Calculated properties

crystal	case	functional	remark	result
substrate-free ZrO₂ film 6 cation layers thick, cut parallel to the (001) plane of the tetragonal P42/nmc crystal	indexed on a 3.6 × 3.6 × 5.2 Å cell, with 1 HF taken up on each face per 26 Å² cell	LDA on r²SCAN+rVV10 geometries	not checked against measurements; the film left that phase as it relaxed, and what it became depends on the search	surface excess energy per unit area relative to the parent crystal and gaseous HF at 0 K, averaged over both sides 0.005 J m-2; total energy referenced to the bulk monoclinic (P21/c) crystal and isolated HF molecules at T = 0 K 56.1 meV per cation; adsorption energy per HF relative to the bare film (negative if favorable) -2.676 eV
5-cation-layer free-standing R3 HfO₂(111) slab	indexed on a 5.1 × 5.1 × 5.1 Å cell, 1×2 cell, with 1 × (O²⁻ added on the positive face and O²⁻ taken off on the negative face) per 88 Å² cell, faces named by its polarization as cut	LDA on r²SCAN+rVV10 geometries	not checked against measurements; the film left that phase as it relaxed, and what it became depends on the search	surface excess energy per unit area relative to the parent crystal, averaged over both sides 1.065 J m-2; energy with respect to the bulk monoclinic (P21/c) phase 475.7 meV per cation; ΔE_vac (P+ surface minus P− surface) 0.00 eV